Calculated properties

[r2SCAN molecular dynamics] cubic MgO (magnesium monoxide) (space group Fm-3m, #225), recoil event initiated on the oxygen sublattice, PKA bonded to 6 Mg, 184-atom supercell, T = 0 K, recoil about 3° off [111] and 53° from the direction to a bonded neighbor, impact parameter 0.2 Å with the Mg atom 3.6 Å ahead (remark: this method missed its lab check in oxides; from the kinematics of one head-on collision with a free atom): E_min of H ions to transfer Ed (any surviving defect) = 289 eV, E_min of He ions to transfer Ed (any surviving defect) = 101 eV, E_min of B ions to transfer Ed (any surviving defect) = 67.0 eV, E_min of F ions to transfer Ed (any surviving defect) = 65.0 eV, E_min of Ar ions to transfer Ed (any surviving defect) = 79.0 eV, E_min of As ions to transfer Ed (any surviving defect) = 111 eV